When BiTaSe4 in I41/a is calculated with PET-MAD-S 1.6 (machine-learned potential), the V/N is 27 Å³/atom.